TiTa2NbC4 (P4/mmm), neutral C vacancy (next to 1 Nb, 4 Ta and 1 Ti), 32-atom cell, from the pure elements | r²SCAN | defect formation energy 1.06 eV
tetragonal Co$_8$Cu intermetallic (I4/mmm), neutral antisite copper on the cobalt sublattice (next to 10 Co and 2 Cu), 27-atom host supercell, Cu-rich regime | r²SCAN | defect formation energy 0.39 eV
tetragonal magnesium rhodium tin germanide Mg$_2$Rh$_4$SnGe (P4/mmm), neutral carbon interstitial, 32-atom simulation cell, with respect to the elemental phases | BEEF-vdW (remark: doubtful: it includes the strain energy of another functional's geometry) | defect formation energy 3.51 eV
triclinic Bi$_2$Te$_2$S (P$\bar{1}$), neutral antisite tellurium on the bismuth sublattice (6-fold site), 30-atom simulation cell, with respect to the elemental phases | HSE06 (remark: doubtful: it includes the strain energy of another functional's geometry) | defect formation energy 1.04 eV
monoclinic TaW$_4$Mo intermetallic (P2$_1$/m), neutral antisite tungsten on the molybdenum sublattice, 24-atom simulation cell, with respect to the elemental phases | r2SCAN+SOC (remark: doubtful: it includes the strain energy of another functional's geometry) | defect formation energy 0.09 eV
MoCo5PtAl (Amm2), neutral Co-on-Mo antisite, 32-atom cell, from the pure elements | r²SCAN (remark: doubtful: it includes the strain energy of another functional's geometry) | defect formation energy -0.71 eV
In6AlSb7 (R3), neutral Al-on-In antisite (site 2 of 2), 42-atom cell, from the pure elements | SOGGA (remark: doubtful: it includes the strain energy of another functional's geometry) | defect formation energy 0.12 eV
rhombohedral Nb$_3$W intermetallic (R$\bar{3}$m), neutral antisite tungsten on the niobium sublattice, 32-atom host supercell, Nb-rich regime | LDA (remark: doubtful: it includes the strain energy of another functional's geometry) | defect formation energy 0.01 eV
tetragonal cadmium mercury zinc selenide CdHgZn$_6$Se$_8$ (P$\bar{4}$2m), neutral cadmium self-interstitial, 32-atom simulation cell, with respect to the elemental phases | HSE06 (remark: doubtful: it includes the strain energy of another functional's geometry) | defect formation energy 2.55 eV
triclinic Y$_4$PtGa$_3$ intermetallic (P1), neutral vacant gallium site (site 1 of 3), 32-atom simulation cell, with respect to the elemental phases | HSE06 (remark: doubtful: it includes the strain energy of another functional's geometry) | defect formation energy 2.23 eV
orthorhombic Hg$_4$S$_2$SeTe (Pmm2), neutral sulfur self-interstitial, 32-atom simulation cell, with respect to the elemental phases | PBEsol+D3(BJ) (remark: doubtful: it includes the strain energy of another functional's geometry) | defect formation energy 0.69 eV
orthorhombic strontium zinc germanide Sr$_4$Zn$_3$Ge (Pmm2), neutral vacant germanium site, 32-atom simulation cell, with respect to the elemental phases | r²SCAN | defect formation energy 1.79 eV
orthorhombic InAl$_3$As$_3$Sb (Amm2), neutral antisite indium on the antimony sublattice, 32-atom simulation cell, with respect to the elemental phases | rSCAN (remark: doubtful: it includes the strain energy of another functional's geometry) | defect formation energy 2.43 eV
orthorhombic tantalum niobium molybdenum boride Ta$_2$NbMoB$_4$ (Amm2), neutral hydrogen interstitial, 24-atom simulation cell, with respect to the elemental phases | PBEsol+SOC | defect formation energy 0.70 eV
hexagonal CaPt$_2$ intermetallic (P6$_3$/mmc), neutral vacant platinum site (site 1 of 2), 36-atom host supercell, Pt-rich regime | HSE06 (remark: doubtful: it includes the strain energy of another functional's geometry) | defect formation energy 1.47 eV
tetragonal CrRh$_6$Ga intermetallic (P4/mmm), neutral vacant gallium site, 32-atom simulation cell, with respect to the elemental phases | PET-OMat-S (machine-learned potential) | defect formation energy 3.13 eV
Au4Cu3In (C2/m), neutral Cu-on-Au antisite, 32-atom cell, from the pure elements | r²SCAN | defect formation energy 0.29 eV
tetragonal Ga$_3$N$_2$P (I$\bar{4}$m2), neutral vacant gallium site (next to 4 N), 30-atom simulation cell, with respect to the elemental phases | PET-MAD-S 1.6 (machine-learned potential) | defect formation energy 4.88 eV
orthorhombic TaNb$_2$W$_4$Mo intermetallic (Pmmm), neutral vacant tantalum site, 32-atom simulation cell, with respect to the elemental phases | HSE06 (remark: doubtful: it includes the strain energy of another functional's geometry) | defect formation energy 4.29 eV
tetragonal SrNi$_4$SbAs$_2$ (P4/mmm), neutral strontium self-interstitial, 32-atom simulation cell, with respect to the elemental phases | PBEsol | defect formation energy 2.26 eV
Sc2IrBiO8 (Cmmm), neutral Ir-on-Sc antisite, 24-atom cell, from the pure elements | HSE06 (remark: not the ground state; doubtful: it includes the strain energy of another functional's geometry) | defect formation energy 8.03 eV
monoclinic HfPt$_4$S$_4$Se$_6$ (C2/m), neutral vacant sulfur site (next to 2 Hf and 1 Pt), 30-atom simulation cell, with respect to the elemental phases | vdW-DF-C09 (remark: doubtful: it includes the strain energy of another functional's geometry) | defect formation energy 2.60 eV
Mg3CdZn4O8 (P3m1), neutral O vacancy (site 6 of 8), 48-atom cell, from the pure elements | LDA (remark: doubtful: it includes the strain energy of another functional's geometry) | defect formation energy 5.30 eV
rhombohedral lead cadmium selenide PbCdSe$_2$ (R3m), neutral vacant cadmium site, 28-atom simulation cell, with respect to the elemental phases | r2SCAN+rVV10+SOC (remark: doubtful) | defect formation energy 2.98 eV